At the HSE06+D3(BJ)//r²SCAN+rVV10 level, 2-atom Co cluster on the clean buckled-dimer Si(100)-p(2×2) surface (lowest-energy structure found, unreacted with the surface) (remark: the same calculation in r2SCAN+rVV10 missed its lab check; an atom lies within the surface; the lowest form lies wholly beneath the top layer; rests on an intact structure that is metastable against reacting with the surface) shows a cluster binding energy per atom with respect to atoms in vacuum (> 0 if bound) of 2.78 eV.
According to a mean-field microkinetic model on r²SCAN+rVV10//rev-vdW-DF2 (worse than guessing on published processes), thermal ALD of HfSi on Si-terminated HfSi(210) (axes b < c < a) from Hf(CH3)2Cp2, then SiHCl3, then H2 (doses: 10 Pa for 2 s then 100 Pa for 10 s then 100 Pa for 10 s, with 5 s purges) (remark: this model missed its lab check; the model has no sink for the precursor's carbon, so any that stays limits growth; some by-products' volatility is assumed; no growth of HfSi, with solid SiC favoured; that may be false, as this functional puts deposition too far uphill; not yet steady) has a net areal density of Hf atoms added per cycle at 200 °C of 0.00 atoms/nm² and a net areal density of Si atoms added per cycle at 200 °C of 0.00 atoms/nm².
At the harmonic transition-state theory on rev-vdW-DF2 level, the reaction Ni(iPr-dad)* → Ni* + iPr-dad* on Ni/Si-terminated NiSi(111) (iPr-dad: 1,4-diisopropyl-1,4-diazabutadiene) (remark: this method missed its lab check on barriers; the surface itself rearranges; the saddle has no imaginary mode on a rigid slab) shows a log10 of the site-normalized backward rate constant in s⁻¹ at unit coverages, 300 °C of 0.3.
At the LAK on r²SCAN geometries level, Zn₂SnO₄ (P₄₁₂₂) with 6.25% of the Sn atoms replaced by W (7.7×10²⁰ cm⁻³) (non-SOC calculation, ordered array of neutral impurities, host at its undoped r2SCAN lattice constants) (remark: the same calculation in HSE06 missed its lab check; the mass is rough, as the band is strongly mixed; dopant states pin the Fermi level, so the carrier count is an estimate) shows an electron effective mass from the plasma frequency of 0.416 m_e and an unscreened free-carrier plasma energy of 1.42 eV.
At the DFT-r2SCAN level, Pdᵢ in ordered In₀.₁₂₅Al₀.₈₇₅N (#8) (ordered alloy) shows a nearest-neighbor Pd-N distance (charge state +4) of 2.11 Å, a nearest-neighbor Pd-N distance (charge state +3) of 2.09 Å, a nearest-neighbor Pd-N distance (charge state +2) of 2.12 Å, a nearest-neighbor Pd-N distance (charge state +1) of 2.01 Å and a nearest-neighbor Pd-N distance (charge state 0) of 2.01 Å.
According to r²SCAN molecular dynamics, the W PKA in S2 W1 (polytype 2H, knock-on atom with 6 bonds to S, 150-atom box at 0 K, r2SCAN+rVV10 cell parameters, knock-on direction roughly 3° from [0001] and 48° away from heading toward a bonded neighbor, S atom 4.7 Å ahead lying 0.2 Å off the launch axis, initial kinetic energy 15.7 eV, one simulation) has an excess potential energy over the defect-free crystal at t = 10.93 fs of 2.40 eV, an excess potential energy over the defect-free crystal at t = 13.96 fs of 3.41 eV, an excess potential energy over the defect-free crystal at t = 20.58 fs of 4.84 eV, an excess potential energy over the defect-free crystal at t = 28.28 fs of 5.59 eV, an excess potential energy over the defect-free crystal at t = 45.9 fs of 9.57 eV and an excess potential energy over the defect-free crystal at t = 61.82 fs of 11.58 eV.
At the DFT-r2SCAN level, an O atom (neighbours In at 2.12 Å (which has 5 O), In at 2.13 Å (5 O), In at 2.27 Å (4 O); 4.45 Å from the defect) at an O vacancy holding one H (charge 0; as H on metal; the missing O was bonded to 1 In and 3 Zn; nearest metals Zn at 1.8 Å, Zn at 2.3 Å, Zn at 2.3 Å, In at 3.1 Å and Zn at 3.6 Å) in amorphous In-Ga-Zn-O (In:Ga:Zn = 2:1:2) (remark: not checked against measurements; a learned potential made the glass; this form is never the stable one in HSE06) shows a ¹⁷O a_iso of -64.3 MHz, a ¹⁷O hyperfine tensor eigenvalue closest to zero of -51.4 MHz, a principal ¹⁷O hyperfine coupling constant of intermediate magnitude of -51.6 MHz and a ¹⁷O hyperfine coupling A_zz (largest-magnitude principal value) of -89.8 MHz.
At the r²SCAN+rVV10 level, the band of the rock of CH3 bonded to Pt (the lower in wavenumber of 2 such; one mode per cell) at the reacting site after the step Pt(MeCp)Me3 → Pt(MeCp)Me2* + Me* on bare Mo(110) surface (cell area 1.1 nm²) (remark: such values missed their lab check in r2SCAN+rVV10; other bonds also changed, which the equation doesn't show; the product may have lower forms) shows a ν̃_harm of 697 cm^-1 and a ν̃_harm with H replaced by ²H of 525 cm^-1.